CH₃Cl (P2₁/c, No. 14); HSEsol; electron effective mass 2.22 m₀
ordered W₀.₂₅Mo₀.₇₅Se₂ (P6̄m2, No. 187), -3% equibiaxial strain in (0001); rev-vdW-DF2; electron effective mass 0.46 m₀
Pb3MgTeSSe2 (C2/m); DFT-PBEsol (remark: doubtful); electron effective mass 0.19 m₀
Hf₂O₈TiZr (C2/m, No. 12), under biaxial strain of +1.5% in the (001) plane, other dimensions fixed; DFT-PBEsol (remark: doubtful); electron effective mass 1.12 m₀